{"formula": "LaAuIn3", "sg": "I4mm", "xc": "r2SCAN meta-GGA", "magnitude of e²qQ/h at the Au site [MHz]": 62.3, "maximum gold nuclear quadrupole resonance (NQR) frequency [MHz]": 31.2}
{"formula": "monoclinic K2SnCl6", "case": "conduction electrons", "xc": "HSE06 + spin-orbit coupling", "600 K Seebeck coefficient when doped to 1e+21 carriers per cubic centimeter [μV/K]": -41}
{"formula": "Fe3CoB4", "sg": "#6", "xc": "r2SCAN + spin-orbit coupling", "m_orb(Co) for M ∥ [1 0 −0.03] [μ_B]": 0.002}
{"formula": "CaPt3B", "sg": "P-6m2", "xc": "r2SCAN meta-GGA", "Vzz(Pt) [×10²¹ V/m²]": -21.8, "EFG asymmetry parameter η at the Pt site": 0.39}
{"formula": "YIrAl4Si2", "sg": "#123", "case": "iridium-193 Mössbauer spectra", "xc": "r2SCAN meta-GGA", "Ir quadrupole splitting [mm/s]": 1.92, "Vzz(Ir) [×10²¹ V/m²]": 12.5, "EFG asymmetry parameter η at the Ir site": 0.00}
{"formula": "La2Fe2P2N", "sg": "C2/m", "xc": "r2SCAN meta-GGA", "remark": "With all its spins parallel, the crystal lies 58 meV per spin above this order in r2SCAN, which is far less than in the model. So its spins don't follow the model, and none of these values can be relied on", "asymptotic Curie temperature [K]": -296}
{"formula": "Bi3(TeO6)(BO3)", "sg": "P63", "case": "Co on Te's site, in the growth that favours it most", "xc": "r2SCAN with HSE06 band edges", "remark": "further charges may be stable", "energy of formation for net charge +3 with the electron chemical potential at the VBM [eV]": 1.52, "energy of formation for net charge +2 with the electron chemical potential at the VBM [eV]": 1.75, "energy of formation for net charge +1 with the electron chemical potential at the VBM [eV]": 2.30, "energy of formation for net charge 0 with the electron chemical potential at the VBM [eV]": 3.17, "energy of formation for net charge -1 with the electron chemical potential at the VBM [eV]": 4.00, "energy of formation for net charge -2 with the electron chemical potential at the VBM [eV]": 5.31}
{"formula": "Ba4PS2", "sg": "Cmcm", "xc": "HSE06 hybrid DFT", "calculated band gap [eV]": 0.26}